Formula	Symmetry	Case	Method	Result
c-In2O3	-	O(i)–Ti(In) pair, charge +2, spin 1/2, on the In site with 6 O at a mean 2.19 Å, about C1 symmetry, nucleus: In with 6 O at 2.08 to 2.29 Å, 3.21 Å from the atom with the most spin	r2SCAN on HSE06 geometries	NQCC of ¹¹⁵In 165 MHz; spin-up minus spin-down electron count in the atom's Voronoi cell -0.001 electrons
ZnGaInO4	P2/m	N(O)–N(O) pair, Ga and Zn ordered in rows, charge -1, spin 1/2, on the O site with 2 Ga and 2 Zn at a mean 2.03 Å and the O site with 2 Ga and 2 Zn at a mean 2.03 Å, about C1 symmetry, nucleus: In with 6 O at 2.15 to 2.22 Å, 3.23 Å from the atom with the most spin	hybrid DFT (HSE06)	NQCC of ¹¹⁵In 153 MHz; asymmetry parameter η 0.78; spin-up minus spin-down electron count in the atom's Voronoi cell -0.001 electrons; s-orbital spin population in the atom's PAW sphere -0.001 electrons; p-orbital spin population in the atom's PAW sphere -0.001 electrons